First-principles data

Q: What does DFT-r2SCAN give for MgSn2Ge3O6 [Pmm2] (remark: doubtful: it includes the strain energy of another functional's geometry)?
A: The energy of mixing ΔE_mix (reference states: MgSn5O6 and MgGe5O6, both in space group Pmm2) is 26.00 meV per atom.

Task: estimate the rVV10 result for MgSn4GeO6 [Pmm2] (remark: doubtful: the cell and its end members may not have kept one structure).
Answer: energy of mixing ΔE_mix (reference states: MgSn5O6 and MgGe5O6, both in space group Pmm2) 6.183 meV per atom